Relaxed structures from a DFT study of an As vacancy near the interface of Al2O3 on In0.5Ga0.5As(110)

They can include metastable forms and reference structures, such as a clean host or a free molecule. Learned potentials proposed many of the starting structures, and made any amorphous part.

A periodic cell (Al60As53Ga30H4In24O90, charge +1), relaxed in r2SCAN:
261
Lattice="11.849 0 0 0 12.4576 0 0.4713 -0.3127 30.4117" pbc="T T T"
As 1.652 4.125 0.129
As 1.634 8.218 0.184
As 7.357 8.271 0.177
As 1.628 12.409 0.311
As 7.827 4.161 0.438
Ga 3.1 6.18 0.481
Ga 9.075 1.916 0.641
Ga 8.901 6.473 0.662
Ga 8.934 10.043 0.724
Ga 2.754 2.078 0.814
Ga 2.742 10.28 0.816
As 7.735 12.29 0.805
H 8.545 12.307 2.085
In 0.219 4.118 2.334
In 0.282 8.208 2.432
In 6.124 4.158 2.493
In 6.065 8.197 2.464
In 0.162 12.335 2.488
As 10.492 2.016 2.628
As 4.468 2.099 2.561
As 4.437 6.151 2.581
As 10.444 6.192 2.558
As 4.407 10.236 2.62
As 10.445 10.221 2.644
In 5.848 12.375 2.691
Ga 3.053 2.023 4.596
Ga 9.011 1.985 4.643
As 1.695 4.094 4.558
As 7.676 4.074 4.616
Ga 9.047 6.156 4.63
As 1.734 8.19 4.628
As 7.64 8.207 4.589
As 1.729 12.362 4.618
Ga 3.127 6.13 4.652
Ga 3.073 10.271 4.701
Ga 9.002 10.278 4.659
As 7.612 12.367 4.668
As 4.497 1.985 6.628
In 11.945 4.06 6.636
As 10.373 1.967 6.719
In 6.099 4.084 6.719
As 4.46 6.117 6.726
As 10.354 6.132 6.742
In 0.12 8.202 6.692
In 6.064 8.191 6.691
As 4.464 10.274 6.744
As 10.347 10.28 6.739
In 0.107 12.346 6.673
In 6.077 12.333 6.787
Ga 2.826 1.982 8.361
Ga 8.994 1.962 8.779
As 1.675 4.066 8.788
Ga 3.118 6.118 8.794
Ga 8.979 6.087 8.83
As 1.739 8.199 8.773
As 7.643 8.187 8.791
Ga 3.137 10.265 8.828
Ga 8.977 10.29 8.811
As 1.709 12.331 8.804
As 7.6 -0.078 8.903
As 7.604 3.999 8.859
As 4.53 5.906 10.804
In 11.971 8.185 10.836
As 10.363 10.272 10.846
As 4.558 10.431 10.85
In 11.939 -0.072 10.892
In 5.894 0.391 10.916
As 10.288 1.942 10.927
In 5.886 3.491 10.87
In 11.925 3.962 10.897
As 10.375 6.087 10.886
In 6.015 8.157 10.851
Ga 3.174 6.089 12.838
Ga 8.855 10.299 12.813
As 1.771 4.018 12.93
Ga 8.904 6.028 12.895
As 7.591 8.144 12.943
As 1.795 8.171 12.854
Ga 3.22 10.235 12.919
As 1.772 12.278 12.943
As 7.487 -0.082 12.997
As 7.516 3.961 12.957
Ga 8.936 1.926 13.059
Ga 2.877 1.922 13.466
In 11.833 8.155 14.761
As 10.248 10.211 14.802
As 10.332 6.022 14.921
In 11.872 12.235 14.94
As 10.47 1.935 15.022
As 4.375 6.085 14.978
As 4.508 10.243 15.048
In 6.033 4.04 15.143
In 12.017 4.014 15.057
In 6.03 8.118 15.07
In 6.224 -0.147 15.349
As 4.496 1.926 15.287
Ga 2.567 6.335 16.652
Ga 2.765 9.934 16.768
Ga 8.96 10.224 16.915
As 7.939 3.774 17.002
Ga 9.018 5.977 17.034
As 1.677 12.217 16.982
Ga 2.799 1.963 17.093
As 1.07 8.191 17.05
As 7.607 8.032 17.185
As 1.489 4.165 17.324
As 7.831 -0.085 17.44
Ga 9.636 1.704 17.372
H 3.493 9.494 18.196
H 7.15 3.907 18.289
O 3.55 6.662 18.253
O 10.372 10.007 18.281
O 10.812 2.842 18.483
O 3.411 1.466 18.938
O 9.974 5.554 18.856
O 10.501 0.511 19.005
O 4.985 4.115 19.124
Al 11.344 4.46 19.128
Al 11.017 11.364 19.203
Al 2.124 0.142 19.34
Al 3.822 5.371 19.399
Al 3.866 7.997 19.384
Al 7.074 8.483 19.636
O 5.266 9.1 19.581
Al 9.77 9.134 19.729
O 8.086 9.911 19.682
O 0.814 11.205 19.779
O 8.794 7.694 19.871
Al 11.179 1.847 19.984
Al 4.028 2.745 20.001
O 6.298 11.614 20.089
O 2.796 4.154 20.225
O 3.248 11.272 20.218
O 1.12 1.385 20.285
Al 9.006 6.06 20.258
O 2.288 8.378 20.3
O 5.938 2.347 20.431
Al 6.249 4.067 20.382
O 0.69 5.712 20.398
O 4.556 6.642 20.42
Al 4.913 10.638 20.389
O 7.355 5.429 20.515
Al 1.921 10.109 20.545
O 11.304 8.575 20.667
Al 6.328 0.723 20.786
O 10.943 3.625 20.763
O 10.1 10.787 20.759
Al 8.119 11.238 20.766
Al 0.799 7.414 20.876
O 8.064 0.573 21.111
O 6.747 7.986 21.409
Al 1.67 4.652 21.495
Al 5.907 6.399 21.567
O 10.679 1.205 21.689
O 3.555 2.192 21.682
Al 1.868 1.822 21.814
O 5.414 4.582 21.875
O 9.834 5.964 21.876
Al 11.205 9.986 21.976
O 5.237 0.438 22.087
O 5.002 10.208 22.142
Al 9.025 1.443 22.247
O 1.218 9.988 22.162
Al 10.214 4.236 22.261
O 7.779 10.525 22.401
O 1.148 3.24 22.529
O 8.753 3.175 22.623
Al 6.491 9.279 22.571
O 2.631 5.481 22.715
O 0.579 7.102 22.697
O 1.432 0.531 22.972
Al 4.825 2.003 23.007
Al 10.64 7.185 23.004
Al 11.483 0.449 23.069
O 5.179 6.657 23.145
O 10.436 8.914 23.178
Al 4.334 5.076 23.334
O 11.054 11.27 23.305
Al 4.769 11.635 23.264
O 8.952 0.469 23.724
O 11.141 4.422 23.736
Al 1.976 9.698 23.732
O 2.897 8.217 23.844
O 6.459 1.997 23.893
Al 1.97 6.657 23.914
O 4.289 3.458 24.043
Al 7.969 11.418 23.962
Al 7.601 3.334 24.123
O 4.101 0.77 24.175
O 6.161 8.764 24.2
O 3.218 10.928 24.151
O 6.27 11.72 24.207
Al 0.477 3.033 24.314
O 11.193 1.595 24.373
Al 4.538 7.691 24.408
Al 2.358 0.602 24.503
O 10.138 6.752 24.631
Al 10.724 10.065 24.604
O 6.919 4.787 24.659
O 3.619 6.06 24.913
O 0.704 9.712 24.923
O 2.075 2.278 24.966
O 8.87 10.298 24.965
Al 9.518 1.313 25.241
Al 6.015 0.701 25.289
Al 11.244 5.373 25.275
O 8.83 2.953 25.36
O 0.919 6.434 25.395
Al 3.709 2.836 25.584
O 12.1 3.876 25.875
Al 6.564 8.543 25.919
O 7.731 0.502 25.973
Al 3.336 11.06 25.988
O 2.07 -0.161 26.057
O 7.535 7.046 26.084
O 4.827 8.219 26.134
Al 9.285 7.069 26.165
Al 6.858 5.348 26.294
O 4.94 11.51 26.328
O 5.027 1.845 26.351
O 10.78 10.354 26.38
Al 3.794 5.65 26.647
O 3.004 4.028 26.747
O 10.209 5.685 26.772
O 2.528 9.747 26.839
Al 0.66 9.981 26.778
Al 8.991 10.134 26.796
O 10.101 1.45 26.89
O 7.144 9.857 26.942
O 5.384 5.478 27.093
Al 1.194 6.855 27.145
Al 8.995 3.087 27.164
Al 1.335 3.706 27.27
O 9.459 8.405 27.298
O 2.911 7 27.44
O 7.742 4.346 27.49
Al 3.747 8.602 27.527
O 12.159 8.311 27.592
Al 7.929 0.375 27.739
Al 5.765 10.771 27.712
Al 1.769 0.357 27.826
O 0.954 2.008 27.827
O 0.755 5.311 27.96
O 0.505 11.496 27.967
O 9.086 11.502 27.992
Al 4.97 1.253 28.098
O 6.291 -0.083 28.316
O 3.397 0.605 28.279
Al 11.097 1.89 28.253
O 8.048 2.027 28.28
O 10.413 3.54 28.328
Al 10.869 5.242 28.359
O 4.743 9.617 28.502
Al 10.676 8.282 28.631
Al 10.733 11.511 28.797
Al 6.957 3.359 28.858
O 5.434 2.615 29.042
O 10.52 6.634 29.367
O 10.705 0.742 29.517
O 10.592 9.84 29.504
H 4.653 5.876 29.758

A periodic cell (Al60As53Ga30H4In24O90, charge +2, net moment 1 μB), relaxed in r2SCAN:
261
Lattice="11.849 0 0 0 12.4576 0 0.4713 -0.3127 30.4117" pbc="T T T"
As 1.636 4.124 0.121
As 1.618 8.216 0.181
As 7.346 8.28 0.169
As 1.611 12.403 0.31
As 7.822 4.172 0.433
Ga 3.084 6.178 0.475
Ga 9.067 1.928 0.637
Ga 8.892 6.486 0.659
Ga 8.92 10.054 0.717
Ga 2.732 2.074 0.809
Ga 2.724 10.277 0.818
As 7.724 12.3 0.796
H 8.532 12.317 2.078
In 0.2 4.115 2.324
In 0.267 8.205 2.427
In 6.11 4.153 2.48
In 6.05 8.19 2.452
In 0.142 12.33 2.483
As 10.477 2.013 2.631
As 4.452 2.094 2.553
As 4.423 6.144 2.576
As 10.43 6.191 2.557
As 4.394 10.229 2.618
As 10.429 10.216 2.642
In 5.832 12.37 2.677
Ga 3.037 2.011 4.584
Ga 8.993 1.973 4.641
As 1.678 4.081 4.55
As 7.659 4.061 4.611
Ga 3.11 6.117 4.644
Ga 9.028 6.143 4.623
As 1.72 8.177 4.623
As 7.622 8.194 4.582
As 1.714 12.35 4.612
Ga 3.056 10.26 4.694
Ga 8.983 10.265 4.65
As 7.596 12.354 4.66
As 4.479 1.964 6.622
In 11.926 4.04 6.623
As 10.357 1.946 6.724
In 6.081 4.062 6.708
As 4.443 6.093 6.722
As 10.335 6.111 6.739
In 6.045 8.169 6.677
In 11.951 8.18 6.68
As 4.448 10.252 6.739
As 10.33 10.259 6.734
In 11.937 12.325 6.66
In 6.058 12.312 6.771
Ga 2.807 1.956 8.349
Ga 8.971 1.932 8.778
As 1.655 4.038 8.782
Ga 3.1 6.087 8.784
Ga 8.958 6.057 8.819
As 1.725 8.17 8.763
As 7.624 8.156 8.783
Ga 3.12 10.236 8.815
Ga 8.957 10.258 8.797
As 1.694 12.303 8.795
As 7.585 3.968 8.856
As 7.583 12.349 8.895
As 4.513 5.864 10.8
In 5.996 8.117 10.836
In 11.952 8.14 10.814
As 10.351 10.235 10.833
As 4.542 10.394 10.842
In 11.923 -0.108 10.872
In 5.87 0.359 10.894
As 10.271 1.903 10.943
In 5.873 3.457 10.865
In 11.904 3.928 10.882
As 10.353 6.049 10.882
Ga 3.172 6.035 12.839
As 1.78 8.107 12.832
Ga 8.846 10.248 12.79
As 1.738 3.978 12.932
Ga 8.9 5.993 12.894
As 7.58 8.104 12.931
Ga 3.184 10.175 12.886
As 1.757 12.235 12.928
As 7.477 -0.129 12.98
As 7.51 3.927 12.962
Ga 8.911 1.889 13.065
Ga 2.85 1.887 13.446
In 11.852 8.082 14.754
As 10.271 10.15 14.76
As 10.32 5.97 14.932
In 11.887 12.182 14.936
As 4.387 6.038 14.981
As 4.436 10.134 15.032
As 10.454 1.865 15.06
In 6.046 3.985 15.147
In 12.014 3.974 15.078
In 6.042 8.065 15.06
In 6.046 12.224 15.223
As 4.462 1.907 15.28
Ga 2.59 6.335 16.653
Ga 2.716 9.921 16.786
Ga 9.012 10.047 16.863
As 1.662 12.221 16.993
Ga 2.784 1.98 17.101
As 7.954 3.707 17.057
Ga 9.052 5.919 17.069
As 1.049 8.157 17.061
As 7.939 12.271 17.088
As 7.605 7.955 17.199
As 1.505 4.183 17.325
Ga 9.738 1.789 17.447
O 3.569 6.691 18.249
H 3.48 9.509 18.196
O 10.387 10.038 18.264
H 7.184 3.835 18.354
O 10.908 2.902 18.515
O 3.415 1.498 18.933
O 9.989 5.579 18.875
O 10.467 0.577 18.983
O 5 4.151 19.123
Al 11.396 4.532 19.188
Al 11.023 11.418 19.17
Al 2.137 0.174 19.348
Al 3.842 5.41 19.407
Al 3.881 8.036 19.377
Al 7.087 8.526 19.634
O 5.286 9.147 19.551
O 8.095 9.968 19.643
Al 9.792 9.176 19.724
O 0.808 11.249 19.784
O 8.811 7.744 19.878
Al 11.204 1.898 20.018
Al 4.039 2.78 19.997
O 6.312 11.7 19.985
O 2.808 4.192 20.222
O 3.255 11.304 20.192
O 1.131 1.416 20.293
Al 9.012 6.106 20.27
O 2.296 8.409 20.287
Al 4.94 10.7 20.346
O 5.955 2.381 20.421
Al 6.262 4.103 20.387
O 0.691 5.733 20.388
O 4.569 6.688 20.418
O 7.363 5.471 20.509
Al 1.926 10.141 20.534
O 11.325 8.62 20.647
O 10.11 10.829 20.736
Al 6.341 0.761 20.787
O 10.946 3.659 20.791
Al 8.157 11.267 20.77
Al 0.809 7.447 20.87
O 8.082 0.603 21.092
O 6.756 8.028 21.398
Al 1.689 4.681 21.505
Al 5.917 6.438 21.567
O 10.685 1.224 21.683
O 3.569 2.222 21.674
Al 1.884 1.852 21.824
O 5.423 4.62 21.869
O 9.839 6 21.882
Al 11.223 10.022 21.964
O 5.243 0.457 22.068
O 5.027 10.255 22.095
Al 9.031 1.473 22.247
O 1.233 10.019 22.153
Al 10.207 4.272 22.282
O 7.789 10.564 22.386
O 1.161 3.271 22.53
O 8.751 3.203 22.622
Al 6.497 9.319 22.562
O 2.651 5.515 22.711
O 0.59 7.123 22.684
O 1.44 0.558 22.972
Al 4.832 2.024 23.008
Al 10.654 7.216 23.01
Al 11.491 0.478 23.071
O 5.196 6.689 23.145
O 10.446 8.945 23.155
Al 4.77 11.656 23.247
Al 4.355 5.106 23.342
O 11.06 11.298 23.291
O 8.961 0.494 23.717
O 11.148 4.454 23.744
Al 1.986 9.721 23.726
O 2.906 8.239 23.833
O 6.462 2.009 23.884
Al 1.983 6.682 23.917
O 4.296 3.481 24.038
Al 7.973 11.449 23.967
Al 7.593 3.352 24.128
O 3.241 10.936 24.141
O 4.102 0.785 24.157
O 6.16 8.806 24.188
O 6.27 11.737 24.188
Al 0.484 3.065 24.322
O 11.196 1.627 24.367
Al 4.545 7.722 24.405
Al 2.363 0.637 24.505
O 10.154 6.79 24.635
Al 10.729 10.089 24.592
O 6.906 4.807 24.655
O 3.632 6.086 24.911
O 0.709 9.737 24.909
O 2.084 2.31 24.963
O 8.875 10.315 24.951
Al 9.52 1.338 25.239
Al 6.002 0.698 25.297
Al 11.256 5.405 25.284
O 8.828 2.976 25.356
O 0.931 6.463 25.394
Al 3.715 2.873 25.586
O 12.109 3.905 25.881
Al 6.573 8.575 25.907
O 2.081 -0.139 26.048
O 7.734 0.508 25.959
Al 3.35 11.084 25.977
O 7.542 7.075 26.067
O 4.837 8.251 26.126
Al 9.291 7.099 26.167
O 5.023 1.866 26.343
Al 6.863 5.379 26.289
O 4.954 11.552 26.315
O 10.785 10.379 26.364
O 3.009 4.059 26.749
Al 3.801 5.68 26.651
O 10.214 5.713 26.773
O 2.535 9.774 26.826
Al 0.664 10.008 26.769
Al 9 10.161 26.788
O 10.103 1.476 26.886
O 7.151 9.889 26.93
O 5.392 5.51 27.094
Al 1.201 6.885 27.149
Al 9 3.118 27.16
Al 1.341 3.733 27.282
O 9.463 8.435 27.3
O 2.919 7.031 27.437
O 7.749 4.379 27.483
Al 3.754 8.632 27.518
O 12.163 8.341 27.588
Al 7.937 0.4 27.73
Al 5.774 10.802 27.704
Al 1.773 0.378 27.821
O 0.957 2.028 27.82
O 0.76 5.342 27.962
O 0.505 11.521 27.958
O 9.094 11.527 27.985
Al 4.97 1.28 28.096
O 6.297 -0.053 28.308
O 3.4 0.624 28.282
Al 11.1 1.914 28.252
O 8.046 2.055 28.263
O 10.418 3.565 28.324
Al 10.873 5.268 28.361
O 4.747 9.653 28.488
Al 10.682 8.308 28.632
Al 6.957 3.387 28.847
Al 10.738 11.535 28.799
O 5.432 2.647 29.029
O 10.52 6.66 29.368
O 10.704 0.767 29.516
O 10.592 9.864 29.506
H 4.638 5.876 29.753

A periodic cell (Al60As53Ga30H4In24O90, charge -1), relaxed in r2SCAN:
261
Lattice="11.849 0 0 0 12.4576 0 0.4713 -0.3127 30.4117" pbc="T T T"
As 1.642 4.142 0.122
As 1.628 8.246 0.184
As 7.356 8.29 0.18
As 1.613 12.434 0.314
As 7.819 4.18 0.445
Ga 3.094 6.201 0.486
Ga 9.069 1.936 0.663
Ga 8.896 6.49 0.671
Ga 8.935 10.056 0.733
Ga 2.752 2.098 0.812
Ga 2.731 10.307 0.833
As 7.728 12.305 0.799
H 8.532 12.32 2.083
In 0.217 4.143 2.345
In 0.281 8.228 2.446
As 4.453 2.118 2.548
In 6.109 4.176 2.515
In 6.06 8.221 2.481
In 0.155 12.357 2.512
As 10.486 2.039 2.64
As 4.424 6.175 2.587
As 10.437 6.216 2.557
As 4.39 10.259 2.632
As 10.438 10.241 2.651
In 5.839 12.399 2.705
Ga 3.049 2.046 4.613
As 1.676 4.113 4.561
As 7.67 4.103 4.623
Ga 9.035 6.179 4.641
As 1.715 8.205 4.646
As 7.628 8.236 4.607
As 1.707 12.39 4.64
Ga 9.004 2.011 4.67
Ga 3.119 6.144 4.68
Ga 3.048 10.296 4.726
Ga 8.997 10.31 4.682
As 7.603 12.39 4.676
As 4.454 2.04 6.614
In 11.944 4.065 6.671
As 4.442 6.11 6.748
As 10.319 6.126 6.748
In 6.024 8.196 6.708
In 11.913 8.214 6.705
As 10.363 10.348 6.749
In 6.005 -0.053 6.764
In 0.17 -0.033 6.784
As 10.34 1.989 6.756
In 6.115 4.066 6.756
As 4.445 10.295 6.755
As 7.595 -0.056 8.849
As 1.845 0.055 8.836
Ga 8.947 2.053 8.838
Ga 3.372 2.179 8.839
As 1.677 4.054 8.763
Ga 8.901 6.014 8.833
Ga 3.019 6.132 8.795
As 1.683 8.24 8.768
As 7.628 8.174 8.789
Ga 3.037 10.336 8.804
Ga 8.965 10.28 8.804
As 7.433 3.983 9.012
As 4.424 5.882 10.804
In 11.904 8.191 10.832
As 10.35 10.319 10.839
In 0.183 -0.07 10.884
As 10.333 1.945 10.911
In 5.18 3.195 10.858
In 11.965 4.009 10.893
As 10.327 6.077 10.871
In 6.003 8.026 10.852
As 4.442 10.225 10.856
In 6.043 12.301 10.966
As 7.345 3.908 12.782
Ga 3.054 6.085 12.826
Ga 8.864 10.263 12.823
As 1.884 -0.039 12.915
Ga 3.472 2.032 12.949
As 1.784 3.975 12.936
Ga 8.817 5.941 12.856
As 7.574 8.12 12.945
As 1.716 8.187 12.864
Ga 3.103 10.27 12.948
Ga 8.906 1.995 12.976
As 7.522 -0.089 13.095
In 11.762 8.134 14.764
As 10.271 10.259 14.799
In 11.932 12.298 14.822
As 10.286 5.985 14.88
As 4.348 6.059 14.94
As 10.446 1.952 14.96
In 12.034 4.005 15.006
In 6.031 3.998 15.073
In 5.98 8.107 15.054
As 4.474 10.244 15.052
As 4.459 1.939 15.273
In 6.149 -0.101 15.42
Ga 2.561 6.32 16.623
Ga 2.717 9.931 16.756
Ga 8.972 10.25 16.895
As 7.92 3.805 16.974
Ga 9.006 5.994 16.996
As 1.046 8.158 17.043
As 1.622 12.216 16.985
Ga 2.808 1.942 17.057
As 7.6 8.049 17.162
Ga 9.576 1.775 17.279
As 1.475 4.151 17.315
As 7.849 -0.065 17.454
O 3.546 6.661 18.231
H 3.446 9.466 18.205
H 7.151 3.866 18.282
O 10.383 9.996 18.274
O 10.773 2.816 18.455
O 9.978 5.55 18.842
O 3.415 1.449 18.947
O 10.487 0.484 19.047
O 4.981 4.114 19.112
Al 11.33 4.428 19.064
Al 11.038 11.356 19.18
Al 2.126 0.144 19.325
Al 3.811 5.369 19.373
Al 3.863 8.003 19.352
Al 7.08 8.48 19.608
O 5.27 9.099 19.569
Al 9.776 9.133 19.719
O 8.09 9.908 19.672
O 0.822 11.194 19.792
O 8.803 7.694 19.87
Al 11.169 1.832 19.958
Al 4.028 2.741 19.985
O 6.305 11.613 20.083
O 2.804 4.15 20.222
Al 9.017 6.056 20.238
O 3.26 11.273 20.22
O 1.117 1.385 20.277
O 2.302 8.377 20.309
O 5.945 2.353 20.428
Al 6.251 4.073 20.357
O 0.715 5.728 20.414
O 4.556 6.639 20.396
Al 4.921 10.635 20.376
O 7.361 5.431 20.503
Al 1.939 10.108 20.542
O 10.956 3.624 20.731
O 11.311 8.57 20.672
Al 8.139 11.245 20.741
Al 6.337 0.726 20.765
O 10.103 10.773 20.754
Al 0.815 7.42 20.874
O 8.069 0.576 21.112
O 6.749 7.987 21.392
Al 1.678 4.657 21.483
Al 5.907 6.403 21.542
O 10.688 1.225 21.696
O 3.561 2.196 21.678
Al 1.872 1.826 21.797
O 5.422 4.586 21.861
O 9.846 5.964 21.864
Al 11.216 9.987 21.961
O 5.255 0.446 22.079
O 5.013 10.213 22.136
Al 9.034 1.45 22.238
Al 10.239 4.236 22.234
O 1.23 9.989 22.16
O 7.789 10.529 22.384
O 1.155 3.242 22.522
O 8.768 3.183 22.612
Al 6.503 9.281 22.551
O 2.637 5.48 22.714
O 0.591 7.116 22.704
O 1.443 0.537 22.965
Al 4.837 2.011 22.99
Al 10.65 7.192 22.987
Al 11.494 0.457 23.061
O 5.185 6.662 23.127
O 10.446 8.921 23.173
Al 4.341 5.08 23.315
O 11.066 11.277 23.294
Al 4.786 11.643 23.253
O 8.96 0.477 23.719
O 11.15 4.421 23.726
Al 1.989 9.703 23.724
O 2.91 8.223 23.84
O 6.474 2.01 23.883
Al 1.979 6.664 23.906
Al 7.983 11.42 23.937
O 4.304 3.466 24.035
Al 7.622 3.347 24.108
O 3.229 10.938 24.144
O 4.116 0.778 24.164
O 6.177 8.766 24.185
O 6.287 11.732 24.199
Al 0.49 3.036 24.305
O 11.208 1.595 24.375
Al 4.551 7.693 24.396
Al 2.372 0.605 24.493
O 6.94 4.798 24.649
O 10.15 6.756 24.617
Al 10.737 10.072 24.59
O 3.633 6.066 24.904
O 0.718 9.72 24.916
O 2.089 2.282 24.957
O 8.88 10.309 24.952
Al 9.53 1.32 25.235
Al 6.037 0.721 25.272
Al 11.257 5.377 25.263
O 8.845 2.963 25.35
O 0.931 6.44 25.389
Al 3.719 2.841 25.572
O 12.117 3.883 25.866
Al 6.577 8.552 25.904
O 7.743 0.523 25.97
Al 3.345 11.069 25.982
O 2.079 -0.154 26.05
O 7.549 7.054 26.073
O 4.841 8.226 26.121
Al 9.3 7.077 26.153
O 5.04 1.852 26.336
Al 6.874 5.356 26.284
O 4.951 11.509 26.316
O 10.79 10.363 26.363
Al 3.804 5.656 26.637
O 3.015 4.033 26.738
O 10.22 5.69 26.76
O 2.54 9.754 26.832
Al 0.669 9.99 26.769
Al 9.006 10.145 26.782
O 10.112 1.462 26.884
O 7.159 9.865 26.926
O 5.397 5.488 27.077
Al 1.203 6.865 27.138
Al 9.009 3.095 27.156
Al 1.346 3.713 27.272
O 9.473 8.415 27.283
O 2.922 7.007 27.427
O 7.756 4.355 27.48
Al 3.76 8.608 27.517
O 12.167 8.321 27.58
Al 7.944 0.387 27.735
Al 5.78 10.778 27.698
Al 1.779 0.359 27.832
O 0.963 2.011 27.819
O 0.763 5.323 27.949
O 0.512 11.498 27.957
O 9.099 11.511 27.978
Al 4.983 1.262 28.085
O 6.304 -0.075 28.302
O 3.414 0.607 28.259
Al 11.106 1.897 28.254
O 8.064 2.038 28.276
O 10.427 3.55 28.317
Al 10.877 5.253 28.354
O 4.764 9.62 28.484
Al 10.684 8.293 28.625
Al 10.743 11.52 28.8
Al 6.975 3.372 28.858
O 5.448 2.63 29.013
O 10.524 6.648 29.351
O 10.714 0.747 29.509
O 10.598 9.849 29.495
H 4.637 5.899 29.749
